Simulation summary

We ran rev-vdW-DF2 on the step Co(CH₂CHCH₂)* + O* ⟶ CH₂CHCH₂O* + Co* on the Co(0001) slab (remark: the saddle is only one stage's, and another may be higher; DFT didn't follow the whole path) and found that its d_TS(Co-C), breaking bond is 1.97 angstrom, its C···O distance in the TS geometry (bond making) is 1.89 angstrom, its rigid-slab imaginary frequency at the first-order saddle point, given as a positive number is 425 cm-1, its total net Bader charge of the adsorbed species in the TS geometry is -0.89 e and its zero-point energy correction to the forward activation energy is -0.01 eV.